Computed values

formula; system; method; remark; electronic energy of the first transition state relative to the separated reactants (Ge-O forms) [kJ/mol]
the aqueous cleavage of the Ge-N bond of GeF3-NH2 (a cluster model of the oxidised surface of a nitride of Ge) by F⁻; 3 further explicit waters, etchant at 1 mol/L, associative path; ωB97M-V/SMD//B3LYP-D4; "this method missed its lab check; no saddle was found, so a constrained structure stands in for it"; -30.4